r²SCAN run on Fe₂CoPt₄Cu (space group P4mm, tetragonal) finished: states at Fermi level with spin-orbit coupling = 0.63 per eV per atom, cohesive energy with spin-orbit coupling = 5.03 eV/atom
r²SCAN run on Ca3Cd(CO3)4 (space group R32) finished: volume = 12.4 Å³/atom
r2SCAN+rVV10 run on Cs₂PbZn₂S₄ (space group C2/m, monoclinic) finished: electron mass (at 9° from a) = 0.22 m_e, electron mass (at 9° from the normal to the ab plane) = 1.5 m_e, electron mass (along b) = 1.5 m_e
r²SCAN run on RaGe7P12 (space group R-3) finished: volume = 22.1 Å³/atom
r²SCAN run on LaNi₂Zn₃ (space group P6/mmm, hexagonal) finished: bulk modulus = 106 GPa
r2SCAN+rVV10 shifted to the HSE06 gap run on C₁₂H₁₅N₃S₂ (space group Cc, monoclinic) finished: onset of direct absorption at 1 per μm = 3.85 eV, calculated onset above band gap = 0.01 eV, onset of direct absorption at 10 per μm = 3.85 eV, direct absorption at 589 nm = 0.00 per μm, efficiency of an ideal solar cell 0.5 μm thick by direct absorption = 0.2 %
r²SCAN run on NbRhP2 (space group Pnma) finished: wavelength (dip in reflectance) = 600 nm, reflectance (dip in reflectance) = 43 %
r2SCAN+SOC run on Co₃Ir (space group Pm3̄m, cubic) finished: orbital moments (spins along a, Co) = 0.082 μB, orbital moments (spins along a, Ir) = 0.110 μB
r²SCAN run on Tl₆PoO₁₂ (space group R3̄, rhombohedral) finished: reflectance (450 nm) = 20 %, reflectance (550 nm) = 22 %, reflectance (633 nm) = 21 %, reflectance (650 nm) = 21 %
r²SCAN run on Ti3VIr2 (space group P-3m1) finished: colour CIELAB (L*) = 82, colour CIELAB (a*) = 0.00, colour CIELAB (b*) = 1, colour CIELAB (C*) = 1
r²SCAN run on MgNi₂Si₂ (space group I4/mmm, tetragonal) finished: colour CIELAB (L*) = 83, colour CIELAB (a*) = -2, colour CIELAB (b*) = 19, colour CIELAB (C*) = 19
r²SCAN run on La₈Ir₄Pd (space group C2/m, monoclinic) finished: plasma frequency = 2.59 eV, rms Fermi velocity = 3.19 ×10⁵ m/s, resistivity times mean free path = 25.2 ×10⁻¹⁶ Ω m², lowest plasma frequency = 2.35 eV, highest plasma frequency = 2.76 eV, resistivity times mean free path along best axis = 23.4 ×10⁻¹⁶ Ω m²
r2SCAN+rVV10 run on PtTe2 (space group R-3m) finished: interband ε2 (0.5 eV) = 6.9, interband ε2 (0.75 eV) = 9.6, interband ε2 (1 eV) = 13, interband ε2 (1.25 eV) = 21, interband ε2 (1.5 eV) = 20, interband ε2 (2 eV) = 21
r2SCAN+rVV10 run on Cs2SnI2Cl4 (space group I4/mmm) finished: energy above hull = 19 meV/atom, cohesive energy = 3.06 eV/atom, density = 4.14 g/cm³, formation energy with spin-orbit coupling = -1.591 eV/atom
r²SCAN run on Ba₂Pt₆SnGe (space group C2/m, monoclinic) finished: unscreened plasma energy of free electrons = 3.32 eV, least unscreened plasma energy over polarisations = 2.80 eV, lowest plasmon = 11.46 eV, sunlight absorbed by an opaque piece = 45 %, daylight through a 10 nm film = 24 %, width of hyperbolic range = 0.00 eV
r²SCAN run on Fr₂KBiF₆ (space group Fm3̄m, cubic) finished: electron density of states mass = 3.9 m_e, effective density of conduction states at 300 K = 2e+20 per cm³, distance to the next conduction band = 0.25 eV, hole mass = 4.3 m_e, hole density of states mass = 8.6 m_e, effective density of valence states at 300 K = 6.4e+20 per cm³
r²SCAN run on SrCu₂SbAs (space group P4/nmm, tetragonal) finished: quadrupole coupling size (Sb) = 11.7 MHz, highest NQR line (Sb) = 3.50 MHz, field gradient Vzz (As) = -18.3 ×10²¹ V/m², field gradient's asymmetry (As) = 0.00, quadrupole coupling size (As) = 138 MHz, highest NQR line (As) = 68.9 MHz
r²SCAN run on Mg₅WIr₆ (space group Immm, orthorhombic) finished: states at Fermi level with spin-orbit coupling = 0.31 per eV per atom, cohesive energy with spin-orbit coupling = 4.94 eV/atom
r²SCAN run on Ce₂Pd₂In (space group P4/mbm, tetragonal) finished: density = 8.57 g/cm³
r2SCAN+U run on K₂PbNiF₆ (space group Pmmn, orthorhombic) finished: magnetic moment = 0.00 μB/atom
r2SCAN+SOC run on C₁₅H₁₄O₄ (space group P1̄, triclinic) finished: valence spin splitting = 0.00 meV, valence spin splitting coefficient α = 0.00 eV Å, conduction spin splitting = 0.00 meV, conduction spin splitting coefficient α = 0.00 eV Å
r²SCAN run on La5AuAl19 (space group I4mm) finished: permittivity at 633 nm (ε1) = -3.3, permittivity at 633 nm (ε2) = 26
r²SCAN run on Y₂NiSn₃ (space group Cm, monoclinic) finished: elastic constant (C44) = 38.7 GPa, elastic constant (C55) = 29.6 GPa, elastic constant (C66) = 37.3 GPa, elastic constant (C15) = -6.5 GPa, elastic constant (C25) = 8.3 GPa, elastic constant (C35) = -1.9 GPa
r2SCAN+U shifted to the HSE06 gap run on Co₃Ti₃Te₂O₁₆ (space group Cm, monoclinic) finished: calculated onset above band gap = 0.05 eV, onset of direct absorption at 10 per μm = 3.18 eV, direct absorption at 589 nm = 1.1 per μm, efficiency of an ideal solar cell 0.5 μm thick by direct absorption = 24.2 %